Simulation summary

Compound, Symmetry, Functional, Result
monoclinic K3NiPd3O8, No. 12, r2SCAN+U, mean combined spin moment of each Ni atom and the polarization it induces 2 μB
CuMnCl4, P2/m, r2SCAN, mean combined spin moment of each Mn atom and the polarization it induces 3.99 μB
triclinic C8H16Cl2CuHg2N8, No. 2, r2SCAN+rVV10, mean combined spin moment of each Cu atom and the polarization it induces 1 μB
monoclinic RbCoZrS3, No. 11, r2SCAN, mean combined spin moment of each Co atom and the polarization it induces 1.8 μB
orthorhombic KGdHgS3, No. 63, r2SCAN+rVV10, mean combined spin moment of each Gd atom and the polarization it induces 7 μB
Hf3Fe2Zn3, P-62m, r2SCAN, mean combined spin moment of each Fe atom and the polarization it induces 1.61 μB
monoclinic BaAgMgF6, No. 12, r2SCAN, mean combined spin moment of each Ag atom and the polarization it induces 1 μB
monoclinic VRhPt, No. 12, r2SCAN, mean combined spin moment of each V atom and the polarization it induces 0.73 μB